Calculated properties

ordered Hf₀.₅Ti₀.₅Sb₀.₅P₀.₅ (P6̄m2), P3m1 ordered phase, 5% dissimilar pairs / SevenNet-l3i5 (machine-learned potential) / ΔEf -0.97 eV atom⁻¹